[r²SCAN] C-type Sc2O3, N_O-v_Sc pair, net charge +2, at the Sc lattice position having 6 O atoms 2.08 to 2.16 Å away (remark: such values missed their lab check, which had only other elements): initial-state Sc 2p core-level binding energy shift relative to the pristine crystal for an atom 3.0 Å from the defect center = 0.20 eV, Sc 2p binding energy shift from the defect-free crystal in the initial-state approximation, for one atom 3.1 Å from the defect centre (lower value of 2 site types at this distance) = 0.35 eV, Sc 2p BE(defective) − BE(pristine), initial state only, single atom, higher-valued of 2 kinds of site at 3.1 Å from the defect centre = 0.51 eV, initial-state Sc 2p core-level binding energy shift relative to the pristine crystal for an atom 3.5 Å from the defect center = 0.58 eV, initial-state Sc 2p core-level binding energy shift relative to the pristine crystal for an atom 3.6 Å from the defect center = 0.56 eV, initial-state Sc 2p core-level binding energy shift relative to the pristine crystal for an atom 3.7 Å from the defect center = 0.12 eV